compound & symmetry & system & method & remark & substitution energy [eV] \\
\hline
Hf2Sb & I4/mmm & bismuth atom occupying an antimony lattice site (BiSb), 1 in 16 & vdW-DF2 & doubtful: it includes the strain energy of another functional's geometry & 0.7 \\
TiNbMoAl & P4mm & mercury atom occupying an aluminum lattice site (HgAl), 1 in 8 & DFT (PBEsol) & - & 0.9 \\
Hf5CuPb3 & P63/mcm & indium atom occupying a lead lattice site (InPb), 1 in 12 & DFT (PBEsol) & - & -0.1 \\
YPt2B & P3212 & nickel atom occupying a platinum lattice site (NiPt), 1 in 18 & r2SCAN+rVV10 & - & 1.2 \\
PbSn3Te4 & Cmmm & Cl substituting for Te (next to 2 Pb and 4 Sn), 1 in 16 & rev-vdW-DF2 & - & -0.5 \\
PdCu6 & R-3m & Ag substituting for Cu (site 3 of 3), 1 in 24 & r2SCAN+SOC & doubtful: it includes the strain energy of another functional's geometry & 0.3 \\
4Ha-tantalum(IV) selenide & - & phosphorus atom occupying a selenium lattice site (PSe) (site 1 of 4), 1 in 24 & rVV10 & - & 1.2 \\
WMo2S5Te & P3m1 & Sb substituting for Te, 1 in 7 & r2SCAN meta-GGA & doubtful: it includes the strain energy of another functional's geometry & 0.9 \\
Nb14VSn & P4/mmm & molybdenum atom occupying a niobium lattice site (Mo_Nb) (site 3 of 5), 1 in 28 & PET-OMAD-S (machine-learned potential) & - & -0.2 \\
silicon(IV) selenide (SiSe2) & P21/c & tellurium atom occupying a selenium lattice site (TeSe) (site 3 of 4), 1 in 32 & rVV10 & - & 0.6 \\
TiPtS4 & P-3m1 & chlorine atom occupying a sulfur lattice site (ClS) (next to 3 Ti), 1 in 16 & vdW-DF2 & doubtful: it includes the strain energy of another functional's geometry & -0.7 \\
tantalum disilicide (TaSi2) & P3112 & titanium atom occupying a silicon lattice site (TiSi), 1 in 18 & r2SCAN meta-GGA & - & 0.8 \\
fluorite-type PtSn2 & Fm-3m & lutetium atom occupying a platinum lattice site (LuPt), 1 in 8 & rev-vdW-DF2 & doubtful: it includes the strain energy of another functional's geometry & 1.7 \\
HfZrAsP & P-6m2 & sulfur atom occupying a phosphorus lattice site (SP), 1 in 8 & MACE-MPA-0 (machine-learned potential) & - & 0.1 \\
V4MnAl & P4/mmm & Nb substituting for V (next to 4 Al, 1 Mn and 9 V), 1 in 16 & DFT-LDA & doubtful: it includes the strain energy of another functional's geometry & 0.4 \\
Nb2W2S5Se3 & Pm & antimony atom occupying a selenium lattice site (SbSe) (site 1 of 3), 1 in 6 & r2SCAN+D3(BJ)-ATM & - & 2.2 \\
AlB2-type scandium diboride & P6/mmm & antimony atom occupying a scandium lattice site (SbSc), 1 in 8 & DFT (PBEsol) & - & 5.1 \\
AgIn2Po3At & P1 & aluminum atom occupying an indium lattice site (AlIn) (next to 4 Po), 1 in 8 & r2SCAN meta-GGA & doubtful: it includes the strain energy of another functional's geometry & 0.0 \\
Sn2Mo2S7Te & Cm & tungsten atom occupying a molybdenum lattice site (WMo), 1 in 6 & PET-OMat-S (machine-learned potential) & - & 0.1 \\
wolframite-type scandium orthoniobate & P2/c & yttrium atom occupying a scandium lattice site (YSc), 1 in 4 & DFT-LDA & doubtful: it includes the strain energy of another functional's geometry & -0.2 \\
K2BC3N3 & Fdd2 & oxygen atom occupying a nitrogen lattice site (ON) (5-fold site), 1 in 12 & r2SCAN meta-GGA & - & -0.7 \\
rhombohedral graphite (carbon) & R-3m & substitutional selenium impurity (SeC), 1 in 50 & r2SCAN meta-GGA & doubtful: it includes the strain energy of another functional's geometry & 5.5 \\
In2GaAs2Sb & I-4m2 & hafnium atom occupying an indium lattice site (HfIn), 1 in 10 & HSE06 hybrid DFT & doubtful: it includes the strain energy of another functional's geometry & 1.0 \\
MgZnO2 & C222 & indium atom occupying a zinc lattice site (InZn) (site 2 of 2), 1 in 12 & WC & doubtful: it includes the strain energy of another functional's geometry & 1.3 \\
HfPtSi & Pnma & niobium atom occupying a hafnium lattice site (NbHf), 1 in 8 & vdW-DF3-opt1 & doubtful: it includes the strain energy of another functional's geometry & 0.9 \\
α-tungstia & P4/ncc & titanium atom occupying a tungsten lattice site (TiW), 1 in 8 & MS-PBEl & doubtful: it includes the strain energy of another functional's geometry & 1.3 \\
chalcopyrite zinc germanium diarsenide & - & chromium atom occupying a germanium lattice site (CrGe), 1 in 8 & SevenNet-l3i5 (machine-learned potential) & - & 0.6 \\
Ta4Mo5 & I4/mmm & hafnium atom occupying a tantalum lattice site (HfTa), 1 in 12 & PET-MAD-S 1.6 (machine-learned potential) & - & 0.2 \\
In5Sn2Bi5 & C2/m & magnesium atom occupying a bismuth lattice site (MgBi) (12-fold site), 1 in 15 & DFT (PBEsol) & - & -0.1 \\
WZnAl2 & I-4m2 & molybdenum atom occupying a tungsten lattice site (MoW), 1 in 9 & PET-OMAD-S (machine-learned potential) & - & -0.6 \\
SrMg9Y2 & C2/m & cadmium atom occupying a magnesium lattice site (CdMg) (site 2 of 3), 1 in 27 & r2SCAN meta-GGA & doubtful: it includes the strain energy of another functional's geometry & -0.5 \\
CaGeTe2 & R-3m & Sb substituting for Te, 1 in 14 & HSE06 hybrid DFT & doubtful: it includes the strain energy of another functional's geometry & 1.8 \\